{"formula": "Fd-3m Ge_(1−x)Ga_x with x = 1.56% (6.8×10²⁰ substitutional Ga atoms per cm³)", "case": "neutral dopants arranged periodically, fixed undoped r2SCAN cell, without spin-orbit interaction, Ec evaluated at L", "xc": "HSE06 on r2SCAN geometries", "remark": "not checked against measurements", "host-core-aligned shift of the valence band maximum (VBM) with doping [eV]": 0.105, "spectral weight PKm(k) of the valence band edge state [%]": 98, "VBM weight on Ga [%]": 2.3, "ΔEC on doping (host-core aligned) [eV]": 0.057, "retained spectral weight at the conduction band minimum (CBM) [%]": 98, "percentage contribution of gallium to the conduction band minimum (CBM) [%]": 0.9}
{"formula": "2H-WS2 (P63/mmc) with N on 1.56% of the S sites (5.7×10²⁰ cm⁻³)", "case": "bulk layered crystal, periodic array of neutral dopants, at the undoped r2SCAN+rVV10 lattice, no spin-orbit coupling", "xc": "TASK on r2SCAN+rVV10 geometries", "remark": "not checked against measurements", "host-core-aligned shift of the valence band maximum (VBM) with doping [eV]": 0.148, "spectral weight PKm(k) of the valence band edge state [%]": 86, "VBM weight on N [%]": 4.1, "ΔEC on doping (host-core aligned) [eV]": 0.047, "retained spectral weight at the conduction band minimum (CBM) [%]": 95, "percentage contribution of nitrogen to the conduction band minimum (CBM) [%]": 0.2}
{"formula": "3C-SiC (F-43m) at a substitutional Sb doping level of 7.6×10²⁰/cm³ (1.56% of Si sites)", "case": "periodic dopants in charge state q = 0, undoped lattice parameters from r2SCAN, w/o SOC", "xc": "LAK on r2SCAN geometries", "remark": "not checked against measurements", "host-core-aligned shift of the valence band maximum (VBM) with doping [eV]": -0.030, "spectral weight PKm(k) of the valence band edge state [%]": 99, "VBM weight on Sb [%]": 0.6, "ΔEC on doping (host-core aligned) [eV]": -0.068, "retained spectral weight at the conduction band minimum (CBM) [%]": 99, "percentage contribution of antimony to the conduction band minimum (CBM) [%]": 4.7}
{"formula": "chlorine-doped SnO2 (space group P42/mnm) with 2.08% of the oxygen substituted (1.1×10²¹ dopant atoms/cm³)", "case": "periodic impurities in the neutral charge state, lattice vectors from r2SCAN before doping, defect point group C2v, SOC off", "xc": "LAK on r2SCAN geometries", "remark": "not checked against measurements; another form is close in energy, and other methods may prefer it", "host-core-aligned shift of the valence band maximum (VBM) with doping [eV]": -0.026, "spectral weight PKm(k) of the valence band edge state [%]": 95, "VBM weight on Cl [%]": 0.8, "ΔEC on doping (host-core aligned) [eV]": -0.015, "retained spectral weight at the conduction band minimum (CBM) [%]": 98, "percentage contribution of chlorine to the conduction band minimum (CBM) [%]": 1.0}
{"formula": "As-doped 2H-WSe2 (P63/mmc, 6.25% of Se sites substituted, 2.0×10²¹ cm⁻³)", "case": "bulk layered host at its undoped r2SCAN+rVV10 lattice constants, regularly spaced neutral dopants, without spin-orbit effects", "xc": "LAK on r2SCAN+rVV10 geometries", "remark": "not checked against measurements", "host-core-aligned shift of the valence band maximum (VBM) with doping [eV]": 0.224, "spectral weight PKm(k) of the valence band edge state [%]": 88, "VBM weight on As [%]": 7.8, "minority-spin VBM minus majority-spin VBM [eV]": 0.055, "ΔEC on doping (host-core aligned) [eV]": 0.068, "retained spectral weight at the conduction band minimum (CBM) [%]": 96}
{"formula": "Ge-doped InGaZnO4 (R3m, 6.25% of Ga sites, 7.7×10²⁰ cm⁻³)", "case": "periodically doped crystal, Ga and Zn segregated by layer, neutral dopants, cell held at the pristine r2SCAN size and shape, no spin-orbit interaction", "xc": "DFT-r2SCAN", "remark": "not checked against measurements", "host-core-aligned shift of the valence band maximum (VBM) with doping [eV]": -0.030, "spectral weight PKm(k) of the valence band edge state [%]": 97, "VBM weight on Ge [%]": 0.0, "ΔEC on doping (host-core aligned) [eV]": -0.085, "retained spectral weight at the conduction band minimum (CBM) [%]": 99, "percentage contribution of germanium to the conduction band minimum (CBM) [%]": 2.0}
{"formula": "β-Ga2O3:Ta (C2/m, [Ta] = 9.5×10²⁰ cm⁻³, on 2.5% of Ga sites)", "case": "periodically repeated neutral dopants, site with 6 O neighbors, r2SCAN lattice constants of the pristine host, no SOC", "xc": "TASK on r2SCAN geometries", "remark": "not checked against measurements", "host-core-aligned shift of the valence band maximum (VBM) with doping [eV]": -0.047, "spectral weight PKm(k) of the valence band edge state [%]": 96, "VBM weight on Ta [%]": 0.0, "minority-spin VBM minus majority-spin VBM [eV]": 0.000, "ΔEC on doping (host-core aligned) [eV]": 0.007, "retained spectral weight at the conduction band minimum (CBM) [%]": 92}
{"formula": "R3m InGaZnO4 with 11.1% of the In atoms replaced by Ti (1.4×10²¹ cm⁻³)", "case": "periodically doped crystal, Ga and Zn segregated by layer, neutral dopants, cell held at the pristine r2SCAN size and shape, no spin-orbit interaction", "xc": "DFT-r2SCAN", "remark": "not checked against measurements; its carriers are neither clearly free nor bound", "host-core-aligned shift of the valence band maximum (VBM) with doping [eV]": 0.009, "spectral weight PKm(k) of the valence band edge state [%]": 99, "VBM weight on Ti [%]": 0.1, "minority-spin VBM minus majority-spin VBM [eV]": 0.000, "ΔEC on doping (host-core aligned) [eV]": 0.090, "retained spectral weight at the conduction band minimum (CBM) [%]": 96}
{"formula": "antimony-doped 4H-SiC (P6_3mc) with [Sb_Si] = 3.8×10²⁰ cm⁻³ (0.781% of that sublattice)", "case": "dopants: neutral and periodic, site: hexagonal, neighbors: 4 C, lattice: undoped r2SCAN, site symmetry: 3m, SOC: off", "xc": "TASK on r2SCAN geometries", "remark": "not checked against measurements; another form is close in energy, and other methods may prefer it", "host-core-aligned shift of the valence band maximum (VBM) with doping [eV]": -0.016, "spectral weight PKm(k) of the valence band edge state [%]": 100, "VBM weight on Sb [%]": 0.2, "ΔEC on doping (host-core aligned) [eV]": -0.047, "retained spectral weight at the conduction band minimum (CBM) [%]": 97, "percentage contribution of antimony to the conduction band minimum (CBM) [%]": 3.9}
{"formula": "InAs (F-43m) with Sc on 6.25% of the In sites (1.1×10²¹ cm⁻³)", "case": "periodic array of neutral dopants, at the undoped r2SCAN+rVV10 lattice, no spin-orbit coupling", "xc": "HSE06 on r2SCAN geometries", "remark": "not checked against measurements", "host-core-aligned shift of the valence band maximum (VBM) with doping [eV]": -0.149, "spectral weight PKm(k) of the valence band edge state [%]": 90, "VBM weight on Sc [%]": 5.3, "ΔEC on doping (host-core aligned) [eV]": 0.209, "retained spectral weight at the conduction band minimum (CBM) [%]": 93, "percentage contribution of scandium to the conduction band minimum (CBM) [%]": 1.3}
{"formula": "Fd-3m Ge_(1−x)Al_x with x = 0.781% (3.4×10²⁰ substitutional Al atoms per cm³)", "case": "neutral dopants arranged periodically, fixed undoped r2SCAN cell, without spin-orbit interaction, Ec evaluated at L", "xc": "DFT-r2SCAN", "remark": "not checked against measurements", "host-core-aligned shift of the valence band maximum (VBM) with doping [eV]": 0.041, "spectral weight PKm(k) of the valence band edge state [%]": 98, "VBM weight on Al [%]": 0.8, "ΔEC on doping (host-core aligned) [eV]": 0.030, "retained spectral weight at the conduction band minimum (CBM) [%]": 98, "percentage contribution of aluminum to the conduction band minimum (CBM) [%]": 0.2}
{"formula": "monoclinic β-Ga2O3 (C2/m) with 4.17% of the Ga atoms replaced by Tl (1.6×10²¹ cm⁻³)", "case": "periodic supercell, dopant charge state q = 0, site next to 6 O, undoped r2SCAN cell parameters, site point group m, SOC not included", "xc": "DFT-r2SCAN", "remark": "not checked against measurements", "host-core-aligned shift of the valence band maximum (VBM) with doping [eV]": 0.014, "spectral weight PKm(k) of the valence band edge state [%]": 81, "VBM weight on Tl [%]": 2.3, "ΔEC on doping (host-core aligned) [eV]": -0.143, "retained spectral weight at the conduction band minimum (CBM) [%]": 96, "percentage contribution of thallium to the conduction band minimum (CBM) [%]": 9.4}